Computed values

amorphous In-Ga-Zn oxide (In:Ga:Zn = 4:2:3), O atom (neighbours Ga at 1.87 Å (which has 4 O), In at 2.13 Å (4 O), In at 2.28 Å (6 O), In at 2.40 Å (6 O); H at 2.15 Å; 2.15 Å from the defect) at an O vacancy with one H 2.2 Å away (charge -1; as H on metal; the missing O was bonded to 2 In and 2 Ga; the metals nearest to the vacant site are In at 1.5 Å, Zn at 1.7 Å, In at 2.3 Å, Ga at 2.8 Å and Ga at 3.7 Å) by LAK ΔSCF on r2SCAN geometries (remark: not checked against measurements; a learned potential made the glass; metals trap two of the electrons, and in HSE06 such forms are almost never as stable as charge +1; without the cell's charged background, about 0.2 eV higher per unit of positive charge) -> core-level O 1s binding-energy shift (relative to its element's mean in the defect-free film) -0.22 eV
gas-phase abstraction Mo((CH3)3CN)2(N(CH3)2)2 + CH3 → Mo(CH3C(CH2)(CH3)N)((CH3)3CN)(N(CH3)2)2 + CH4 by ωB97M-V//ωB97X-D3(BJ) (remark: this method missed its lab check on transition metals' reaction enthalpies; a species has a lower, rearranged form) -> reaction enthalpy at 298 K -8.6 kJ/mol, Gibbs energy of reaction at 100 °C and 1 bar -10.4 kJ/mol, Gibbs energy of reaction at 200 °C and 1 bar -10.9 kJ/mol, Gibbs energy of reaction at 300 °C and 1 bar -11.3 kJ/mol, Gibbs energy of reaction at 400 °C and 1 bar -11.7 kJ/mol
SiO2 on the polar faces of GaN, N atom (bonded to 4 Ga at 1.93 to 1.97 Å; 3.9 Å from the defect's centre; 1.4 Å into the GaN from the interface at the Ga face (0001) of GaN) at an O vacancy with added 2 F (charge 0; 0.9 Å into the amorphous SiO2 from the interface at the Ga face (0001) of GaN) in a stack by PBEsol ΔSCF on HSE06 geometries (remark: atoms' shifts narrowly missed their lab check; one small model of the interface) -> core-level N 1s binding-energy shift (relative to the mean line inside the GaN without the defect) -0.13 eV, initial-state part of the N 1s shift (relative to the mean line inside the GaN without the defect) -0.23 eV, final-state (screening) part of the N 1s shift (relative to the mean line inside the GaN without the defect) 0.10 eV
magnesium aluminium oxide spinel [Fd$\bar{3}$m, cubic], substitutional Nb on the Mg site (Nb$_{\mathrm{Mg}}$) by HSE06 -> distance from the Nb atom to its nearest neighbour, O (charge 0) 2.00 Å, displacement of the Nb atom from the lattice site (charge 0) 0.30 Å, distance from the Nb atom to its nearest neighbour, O (charge -2) 1.99 Å, displacement of the Nb atom from the lattice site (charge -2) 0.43 Å
amorphous phase of In-Ga-Zn-O with 3:1:1 cation stoichiometry, O atom (bonded to 4 In; 3.97 Å from the defect) at an O vacancy (charge +2; the missing O was bonded to 4 In; nearest metals In at 2.2 Å, In at 2.4 Å, In at 2.5 Å, In at 2.8 Å and Zn at 3.3 Å) by HSE06 on r2SCAN geometries (remark: such values missed their lab check; a learned potential made the glass; includes a lasting rearrangement of the glass) -> quadrupole coupling C_Q of ¹⁷O -2.07 MHz
a-InGaO (In:Ga = 1:2), O atom (bonded to 3 Ga; 3.36 Å from the defect) at interstitial H (charge -1; as a hydroxyl; nearest metals Ga at 2.4 Å, Ga at 2.5 Å, Ga at 2.7 Å, Ga at 2.8 Å and In at 3.2 Å) by r²SCAN (remark: not checked against measurements; a learned potential made the glass; it may ionize in a larger cell; metals trap two of the electrons, and in HSE06 such forms are almost never as stable as charge +1; without the cell's charged background, about 0.2 eV higher per unit of positive charge; with the core hole its sign may differ) -> initial-state O 1s binding-energy shift (relative to its element's mean in the defect-free film) -0.03 eV, initial-state O 1s binding-energy shift (relative to the same atom without the defect) -0.25 eV
aqueous cleavage of the Ge-H bond of GeH3-H by F⁻ with NH4⁺, direct mechanism with no adduct intermediate, 3 additional explicit waters, preformed etchant complex at 1 mol/L by ωB97M-V/SMD//B3LYP-D4 (remark: this method missed its lab check; ωB97M-V's barriers for Ge and SiGe are far above those from measured etch rates) -> Gibbs energy barrier at 25 °C (largest rise from the reactants or any minimum reached first) 148.7 kJ/mol, log10 of the Eyring rate per bond in s⁻¹ (25 °C, 1 mol/L of preassociated etchant) -13.3
NiCp adsorbed on Ni/Si-terminated NiSi(111) precovered with 10.4 O per nm², 1.16 nm² cell by rev-vdW-DF2 (remark: the layer has a lower arrangement that the search missed; the search may have missed a lower arrangement of the layer; may include a further rebuilding of the surface) -> shortest bond from adsorbate Ni to surface Si 2.24 Å, shortest bond from adsorbate Ni to surface Ni 2.55 Å, longest Ni-C bond length within the adsorbate 2.26 Å, longest C-C bond length within the adsorbate 1.45 Å
regular Si-Si bond with added OH near the interface of SiO2 on Si0.75Ge0.25(001) strained to Si, in the Si$_{0.75}$Ge$_{0.25}$, 1.6 Å away from interface 1 by r²SCAN (remark: one site in one model; a lower structure may be missing; not checked against measurements) -> passivation reaction energy (negative if exothermic) exchanging atoms with O2 molecules and H2 molecules (Fermi level at mid-gap of Si0.75Ge0.25) -2.73 eV, passivation reaction energy (negative if exothermic) from H2O, releasing 1/2 H2 (Fermi level at mid-gap of Si0.75Ge0.25) -0.25 eV
amorphous phase of In-Ga-Zn-O with 2:1:3 cation stoichiometry, O atom (neighbours In at 2.11 Å (which has 5 O), In at 2.17 Å (6 O), In at 2.17 Å (6 O), In at 2.22 Å (6 O)), defect-free, melt-quenched sample 7, broadened by 1 eV, energy scale aligned to the experimental peak of ZnO by r2SCAN with half a core hole (remark: not checked against measurements; a learned potential made the glass) -> peak cross-section of the O K-edge absorption (1st of 2 peaks) 0.99 Mb, peak cross-section of the O K-edge absorption (2nd of 2 peaks) 1.33 Mb
CH$_{3}$OH* → CH$_{3}$O* + H* on Rh(111) precovered with 11.9 O/nm², slab cell with a surface area of 1.01 nm² by harmonic transition-state theory on r2SCAN+rVV10//rev-vdW-DF2 (remark: the same calculation in rev-vdW-DF2 missed its lab check on clean surfaces' barriers; the slab's lower magnetic state isn't used) -> log10 of the forward rate constant in s⁻¹ (200 °C) -1.0, log10 of the forward rate constant in s⁻¹ (300 °C) 1.5, log10 of the forward rate constant in s⁻¹ (400 °C) 3.2, log10 of the backward rate constant in s⁻¹ (300 °C, per site at unit coverages) 10.2, log10 of the reaction probability per collision from the gas (300 °C, if the layer doesn't block it) -6.8
elemental ruthenium [P6$_{3}$/mmc, hexagonal], Ar interstitial defect (Ar$_{\mathrm{i}}$), Ar at its preferred site, with 4 Ru in its coordination shell by r²SCAN -> vibrational energy ħω of Ar in the fixed host (lowest of three modes) 50 meV, vibrational energy ħω of Ar in the fixed host (middle of three modes) 50 meV, vibrational energy ħω of Ar in the fixed host (highest of three modes) 57 meV
organosilicate glass (SiCOH) with CH3/Si = 1/3 (Si$_{30}$C$_{10}$O$_{55}$H$_{30}$ model), reaction Si-CH3 + HBr → Si-Br + CH4 of one molecule with one Si-CH3 bond, for one 1.84 Å Si–C bond selected for low product energy, attacked Si coordinated by 3 O and 1 C, leaving C by 3 H and 1 Si, at 111°, 111° and 111° to the breaking bond by transition-state theory on r2SCAN+rVV10 (remark: not checked against measurements; the glass is a bond-switching model; may be several orders of magnitude too high; no tunnelling or back reaction) -> log10 of the rate constant in s⁻¹ (once the molecule is beside the bond, 25 °C) -23.4, log10 of the rate per bond in s⁻¹ (in equilibrium with the gas at 1 bar, 25 °C) -23.8
wurtzite ZnO [P63mc], Pb on Zn's site, charge +1, spin 1/2, about C3v symmetry, nucleus: Pb with 4 O at 2.17 to 2.19 Å, part of the defect and with the most spin by r2SCAN on HSE06 geometries (remark: the isotropic part lacks core polarization) -> isotropic ²⁰⁷Pb hyperfine coupling a 24170 MHz, axial ²⁰⁷Pb hyperfine coupling b (A∥ = a + 2b) 1.49 MHz
polar Pca2_1 HfO$_{2}$(001) slab between the Ti faces of two TiN(111) electrodes shorted together, 8 cation planes thick, rock-salt TiN strained to fit the film, abrupt single-domain model, polarization counted from cubic fluorite, with 1/2 O removed for each outermost cation at its top interface, polarized away from the top interface, at the interface that the polarization points toward by r2SCAN+rVV10 (remark: not checked against measurements) -> areal density of contacts from the film's O to the electrode's Ti 12.7 per nm², shortest length of contacts from the film's O to the electrode's Ti 1.97 Å, mean length of contacts from the film's O to the electrode's Ti 2.12 Å, areal density of contacts from the film's Hf to the electrode's Ti 28.0 per nm², shortest length of contacts from the film's Hf to the electrode's Ti 2.84 Å, mean length of contacts from the film's Hf to the electrode's Ti 3.30 Å
wurtzite aluminium nitride, pair made of substitutional Li on the Al site and substitutional Li on the Al site (Li$_{\mathrm{Al}}$–Li$_{\mathrm{Al}}$), charge -1, spin 1/2, about C1 symmetry, nucleus: N with 4 Al at 1.88 to 1.90 Å, 3.48 Å from the atom with the most spin by PBEsol on HSE06 geometries (remark: the ground state is unsure) -> isotropic ¹⁴N hyperfine coupling a 4.79 MHz, axial ¹⁴N hyperfine coupling b (A∥ = a + 2b) 1.54 MHz, quadrupole coupling eQVzz/h of ¹⁴N 0.15 MHz, net spin on the atom (in its Voronoi cell) 0.029 electrons
amorphous phase of In-Ga-Zn-O with 1:1:2 cation stoichiometry, Ga atom (with a share of the trapped electrons; neighbours O at 1.92, 1.94 and 1.95 Å; nearest metal Zn at 2.51 Å; 1.69 Å from the defect) at an O vacancy holding one H (charge -1; as H on metal; the missing O was bonded to 1 Ga and 2 Zn; nearest metals Zn at 1.6 Å, Ga at 1.7 Å, Zn at 2.1 Å, Zn at 3.2 Å and Ga at 3.3 Å) by HSE06 ΔSCF on r2SCAN geometries (remark: not checked against measurements; a learned potential made the glass; it may ionize in a larger cell; metals trap two of the electrons, and in HSE06 such forms are almost never as stable as charge +1; without the cell's charged background, about 0.2 eV higher per unit of positive charge) -> core-level Ga 2p binding-energy shift (relative to its element's mean in the defect-free film) -0.93 eV
clean (0001) surface of titanium, surface Ti atom (bonded to H and 10 Ti, and to O and C of the adsorbate; 0.1 Å above the adsorbate-free surface's top heavy atom) beside reacted acetylacetone (enol) (split into C5H7O (on Ti), O (on Ti) and H (on Ti)), coverage = 0.84/nm2 by r2SCAN+rVV10 (remark: other products may be lower) -> bond length Ti-H 2.15 Å, shortest bond length Ti-Ti 2.77 Å, longest bond length Ti-Ti 3.80 Å, bond length Ti-O (to the adsorbate) 2.08 Å, bond length Ti-C (to the adsorbate) 2.14 Å
initially bare monoclinic HfO2(-111), then modified (added HBr: 0.8 per nm²), recoil ejection of OH from the surface, kick along the outward normal to the group OH as a whole, which has 2 O-Hf bonds to the surface and whose O lies 1.11 Å below the highest atom, 1.31 nm² cell at 0 K by r2SCAN+rVV10 on r2SCAN geometries (remark: not checked against measurements) -> frozen-atom removal energy (to take neutral OH far away with every atom frozen) 6.56 eV
AlCl4* → AlCl3* + Cl*, Al/Cu-terminated θ-CuAl2(101) by rev-vdW-DF2 -> Al-Cl distance in the transition state (breaking bond) 3.19 Å, magnitude of the transition state's imaginary frequency (rigid slab) 36 cm-1, net Bader charge on the adsorbate in the transition state -1.18 e, zero-point correction to the forward barrier -0.02 eV
amorphous SiO2 with 4.1 OH per nm², band of the Si-O stretch of OH bonded to Si (mixed with the motion of the slab's own bonds; the lower in wavenumber of 2 such; one mode per cell) at the reacting site after the step O-H* + O-HfI3* → (O)2HfI2* + HI (earlier: HfI4 binds at O-H and loses I as HI), 1.5 nm² cell by PBEsol (remark: not checked against measurements; one small patch, and a learned potential made the glass; the product may have lower forms) -> infrared intensity (per cell, field normal to the surface) 0.0 km/mol
carborundum [F$\bar{4}$3m, cubic], [111] compression with full transverse and shear relaxation by r²SCAN -> volume change (at 24% compressive strain) -15.3 %, volume change (at 26% compressive strain) -16.0 %, volume change (at 28% compressive strain) -15.3 %
Al adatom on a freestanding 1T-phase SnS$_{2}$ monolayer by rev-vdW-DF2 (remark: depends on the cell's size; the adatom has sunk in, nearly as a split interstitial; the same atoms are lower as another defect; not checked against measurements) -> formation energy when neutral (from fcc Al) -0.46 eV
isolated Pd adatom on single-layer hexagonal BN by HSE06+D3(BJ)//r2SCAN+rVV10 (remark: the same calculation in r2SCAN+rVV10 missed its lab check on metal adatoms) -> adsorption energy from the free atom (negative if bound) -0.973 eV
rhodium aluminide [Pm$\bar{3}$m, cubic], Pt diffusing by the vacancy mechanism, Al-substitutional, in a pair with V_Al, rich limits at Δμ$_{i}$ = 0 or zero vacancy formation energy, whichever is reached first, without other compounds by r²SCAN (remark: this method missed its lab check; an upper bound; diffusion in real samples may be far faster) -> activation energy of diffusion with equilibrium vacancies (Rh-rich) 2.68 eV, activation energy of diffusion with equilibrium vacancies (Al-rich) 4.46 eV
zirconium boride [P6/mmm, hexagonal], Ta diffusing by the vacancy mechanism, Zr-substitutional, in a pair with V_Zr, rich limits at Δμ$_{i}$ = 0 or zero vacancy formation energy, whichever is reached first, without other compounds by RPBE on r2SCAN geometries (remark: the same calculation in r2SCAN missed its lab check; may not be converged with the cell's size; diffusion in real samples may be far faster) -> activation energy of diffusion with equilibrium vacancies (Zr-rich) 11.39 eV, activation energy of diffusion with equilibrium vacancies (B-rich) 8.40 eV
α-Al2O3 [R-3c], Ge on Al's site next to N on O's site, charge -1, spin 1/2, about C1 symmetry, nucleus: Al with 6 O at 1.84 to 2.00 Å, 3.42 Å from the atom with the most spin by PBEsol on HSE06 geometries (remark: this charge is never the stable one; the isotropic part lacks core polarization) -> isotropic ²⁷Al hyperfine coupling a 17.1 MHz, axial ²⁷Al hyperfine coupling b (A∥ = a + 2b) 1.20 MHz
reactant complex of the gas-phase abstraction Ti(CH3)2Cp2 + H → Ti(CH2)(CH3)Cp2 + H2, calculated as a doublet by PW6B95-D3(BJ)//ωB97X-D3(BJ) (remark: not checked against measurements) -> enthalpy at 298 K relative to the separated reactants -1.8 kJ/mol
Si-Si bond oxidation of SiH(OSiH$_{3}$)(SiH$_{3}$)-SiH$_{3}$ (cluster model of silicon's native oxide) by H$_{2}$O$_{2}$ with HCl in aqueous solution, 1 mol dm⁻³ preassociated etchant, 3 further water molecules treated explicitly, oxidation in one elementary step by ωB97M-V/SMD//B3LYP-D4 (remark: this method missed its lab check) -> gas-phase electronic part of the Gibbs energy barrier at 25 °C 120.6 kJ/mol, continuum solvation part of the Gibbs energy barrier at 25 °C -58.0 kJ/mol, zero-point part of the Gibbs energy barrier at 25 °C -4.2 kJ/mol, thermal enthalpy part of the Gibbs energy barrier at 25 °C -0.4 kJ/mol, entropic (-TΔS) part of the Gibbs energy barrier at 25 °C 55.2 kJ/mol
Co diffusion along the Σ17 (410)[001] symmetric tilt grain boundary in fcc Cu by PBEsol (remark: the same calculation in r2SCAN missed its lab check) -> activation energy including any defect formation (along [001]) 0.57 eV, activation energy including any defect formation (along [1-40]) 1.38 eV
zinc-blende GaAs [F-43m], O on As's site next to Te on As's site, charge +1, spin 1/2, about C1 symmetry, nucleus: Ga with 4 As at 2.45 Å, 4.05 Å from the atom with the most spin, the higher in isotropic coupling's size of 2 such by PBEsol on HSE06 geometries (remark: this charge is never the stable one) -> net spin on the atom (in its Voronoi cell) 0.022 electrons
fluorinated MgO(111), with 13.1 bridging F per nm², recoil ejection of MgF from the surface, kick along the outward surface normal applied to MgF as a unit, bridging ligands included, 3 Mg-O, 2 Mg-F and 2 F-Mg surface bonds, Mg 0.96 Å beneath the topmost atom, 0.91 nm² supercell, T = 0 K by r2SCAN molecular dynamics (remark: not checked against measurements; it probably comes clear as an ion, and the cost of making it neutral is counted) -> outward kinetic energy left to the MgF once it has escaped (estimated after a recoil of 14.01 eV) 0.20 eV